Simulation summary

compound & symmetry & system & expt. & theory & remark & result \\
\hline
ReWSe4 & P-6m2 & - & - & PBE & - & density of electronic states g(E) within roughly 0.2 eV on either side of the Fermi level 0.580 states/eV per atom; spin polarization near the Fermi level 3.96 %; largest local magnetic moment (spin contribution) 0.099 μB \\
NbN & P6_3mc & - & NbN (phase not stated): formation enthalpy = -59 kcal/mol (298 K) & PET-OMat-S (machine-learned potential) & - & formation enthalpy -0.72 eV atom⁻¹ \\
CuIrMo2 & Pmm2 & 8 GPa & - & PBE & - & V/N 14.0 Å³ per atom \\
InScMgC & P-6m2 & - & - & rev-vdW-DF2 & - & density of electronic states g(E) within roughly 0.2 eV on either side of the Fermi level 0.531 states/eV per atom \\
zinc-blende InP & - & (001) biaxial strain, ε = +0.5% & unstrained InP (sphalerite, F-43m): band gap = 1.35 eV (at Γ) & PBE+D3 & - & calculated band-gap energy 0.57 eV \\
VW4N5 & I4/m & 4.5 GPa & - & PBE & doubtful & density of electronic states g(E) within roughly 0.2 eV on either side of the Fermi level 0.523 states/eV per atom; largest local magnetic moment (spin contribution) 1.638 μB \\
AlInSc2N4 & I-4m2 & under biaxial strain of +1.6% in the (100) plane, other dimensions fixed & - & PBEsol & - & minimum optical phonon frequency ω_min at the Γ point (imaginary modes negative) -176.2 cm-1; average high-frequency dielectric constant 8.782; static refractive index n(0) averaged over directions 2.963 \\
SnSi4 & R-3m & - & - & GFN1-xTB (tight binding) & - & V/N 23.7 Å³ per atom \\